Computed values

PdAl2 (space group Fm-3m) (r2SCAN structure) was studied in DFT-PBEsol, where its mean Fermi velocity v$_{F}$ equals 11.2 ×10⁵ m/s.

rock-salt LuBi (r2SCAN-optimized geometry) was studied in DFT (r2SCAN) (remark: without dispersion, so weakly bound layers or chains may lie too far apart), where its mean Fermi velocity v$_{F}$ equals 7.27 ×10⁵ m/s.